DFT results

With DFT (r2SCAN), we obtain for the (100) face of tetragonal Mn<sub>3</sub>Co<sub>4</sub>Ge (I4/mmm, no. 139) a surface energy of 2.20 J/m².
With DFT (r2SCAN), we obtain for hexagonal ScNi<sub>2</sub>Ge (P6<sub>3</sub>/mmc, no. 194) a formation energy of -0.64 eV per atom.
With DFT (r2SCAN), we obtain for orthorhombic Mg<sub>3</sub>WN<sub>4</sub> (Pmn2<sub>1</sub>, no. 31) a volume of 12.8 Å³ per atom.
Calculations on monoclinic Ca<sub>2</sub>La<sub>3</sub>N<sub>4</sub> (C2/m, no. 12) with optB86b-vdW yield a formation energy of -1.27 eV per atom.